SiH₃CH₃(ads) → SiH₂CH₃(ads) + H(ads) on Si-terminated tetragonal WSi₂(112)
functional: rev-vdW-DF2
remark: this method missed its lab check
barrier height from the adsorbed reactant to the transition state: 0.33 eV
energy of the activated complex relative to the reactant in the gas phase: 0.01 eV

gaseous AlMe2(SMe), name: (methanethiolato)dimethylaluminium
functional: ωB97M-V without VV10//ωB97X-D3(BJ)
dipole moment: 1.64 D

wurtzite AlN with Er on 4.17% of the cation sites, stress-free, one quasi-random Al46Er2N48 cell
functional: DFT (LDA)
static relative permittivity εr normal to c at constant strain: 8.36
clamped static relative permittivity along the c axis: 9.95

amorphous InGaZnO₄ cooled from the melt at 3 K/ps, Ga atom (neighbours O at 1.79, 1.80 and 1.87 Å; nearest metal Zn at 2.87 Å; 1.6 Å from the defect) with the most spin in its sphere at an O vacancy (charge +1; the missing O was bonded to 2 In, 1 Ga and 1 Zn; nearest metals Ga at 1.6 Å, Zn at 2.0 Å, In at 2.1 Å, In at 2.5 Å and Zn at 3.3 Å)
functional: LAK on r2SCAN geometries
remark: not checked against measurements; a learned potential made the glass; the isotropic part lacks core polarization; this form is never the stable one in HSE06
a_iso for ⁶⁹Ga: 553 MHz
⁶⁹Ga hyperfine tensor eigenvalue closest to zero: 496 MHz
⁶⁹Ga hyperfine coupling Ayy (intermediate-magnitude principal value): 500 MHz
largest-magnitude principal value of the ⁶⁹Ga hyperfine tensor: 664 MHz

Pt(111): cyclo[CH(CH₃)CH₂CH₂CH₂CH₂]* → cyclo[C(CH₃)CH₂CH₂CH₂CH₂]* + H*
functional: RPBE//rev-vdW-DF2
energy of the activated complex relative to the reactant in the gas phase: 1.52 eV

organosilicate glass (SiCOH) with one methyl group to three Si (modelled as Si30C10O55H30), reaction Si-O + HCl → Si-Cl + H-O of one molecule with one Si-O bond, at one 1.63 Å bond picked for a low product, with the attacked Si bonded to 3 O and 1 C, and the leaving O to 2 Si at an angle of 151° to the bond
functional: PBE0-D3(BJ) on r2SCAN+rVV10 geometries
remark: barely checked against measurements; the glass is a bond-switching model; probably about 0.2 eV too low, to judge by coupled cluster on molecules
transition-state energy relative to the gas-phase molecule and pristine glass: 1.11 eV
ΔE‡ relative to the molecule's lowest minimum beside the bond: 1.17 eV

zinc-blende GaP, Mn atom occupying a Ga lattice site (Mn_Ga), in its lowest form at each charge
functional: DFT-HSE06
remark: not checked against measurements
ΔEf (q = -1, EF = E_VBM) at a hydrostatic volume change ΔV/V0 = -1.5%: 34 meV
ΔEf (q = -1, EF = E_VBM) at a hydrostatic volume change ΔV/V0 = +1.5%: -35 meV
formation energy relative to the unstrained crystal at -2% biaxial strain in the (001) plane, most stable orientation, defect charge -1, Fermi energy at the valence band edge: -40 meV
formation energy relative to the unstrained crystal at +2% biaxial strain in the (001) plane, most stable orientation, defect charge -1, Fermi energy at the valence band edge: -200 meV
formation energy at -1% strain under [110] uniaxial stress relative to the unstrained crystal, charge state -1, energetically most favourable orientation, Fermi level at the valence band maximum: -49 meV
formation energy at +1% strain under [110] uniaxial stress relative to the unstrained crystal, charge state -1, energetically most favourable orientation, Fermi level at the valence band maximum: -48 meV

Mo(110)-(2×1)-O (θ = 1/2, 3-fold hollow sites), Si atom (bonded to 3 H and N; Si-N 1.75 Å) of intact adsorbed trisilylamine, coverage 0.89 per nm²
functional: r2SCAN+rVV10
remark: at best metastable, as a reacted form is lower
bond length d(Si-H): 1.48 angstrom
height above the topmost non-hydrogen atom of the adsorbate-free surface: 2.8 angstrom

α-quartz SiO2 [P3221], B on Si's site next to Zr on Si's site, charge -1, atom: O with 1 B at 1.46 Å and 1 Zr at 1.89 Å, 1.5 Å from the defect
functional: PBEsol ΔSCF on r2SCAN geometries
remark: such values missed their lab check
O 1s XPS chemical shift relative to the defect-free host: -2.89 eV

solid Al(C9H19N2)2Cl (C9H19N2 has SMILES CCC(=NC(C)C)[N-]C(C)C), molecular crystal, space group C2/c, 2 formula units per primitive cell
functional: rev-vdW-DF2
remark: this method missed its lab check on differences between like compounds; this functional's sublimation energies depend on the pseudopotentials
E_sub (no ZPE or thermal corrections): 135.5 kJ/mol
heat of sublimation at 298 K (approximated as static energy − 2RT): 130.5 kJ/mol
negative of the intermolecular lattice energy: 140.4 kJ/mol
conformational energy change from the in-crystal to the relaxed gas-phase geometry: -4.9 kJ/mol

NH₂/NH-terminated amorphous Si₃N₄ (4.3 NH₂/nm², 4.3 NH/nm²), reaction N-H* + HfCl4 → N-HfCl3* + HCl at a full inhibitor layer of 2,2,6,6-tetramethyl-3,5-heptanedione (enol) (bound by Hthd + NH2* → C11H19O2* + NH3; 1.7 per nm²), 1.16 nm² cell, gas at 10 Pa
functional: transition-state theory on r2SCAN+rVV10
remark: not checked against measurements; a higher saddle may lie on the way; its edge-sharing tetrahedra may be unusually reactive; one patch of a glass that a learned potential made; the slab has a lower form; with estimated vibrations
Arrhenius activation energy of the reaction from the adsorbed state at 250 °C: 2.54 eV
log10 of the prefactor of the reaction from the adsorbed state in s⁻¹ at 250 °C: 10.8
log10[k(250 °C)/s⁻¹] for the adsorbed precursor state reacting: -13.7
base-10 logarithm of the reactive sticking coefficient, 250 °C: -27.3

the fourth intermediate in the aqueous cleavage of the Si-O bond of Si(OSiH3)F2-OSiH3 (a cluster model of SiO2) by F⁻ with NH4⁺, 3 further explicit waters, etchant at 1 mol/L, its parts already together, associative path; at this point: adduct
functional: B3LYP-D4/C-PCM
internuclear distance of the scissile Si–O bond to the leaving group: 1.979 angstrom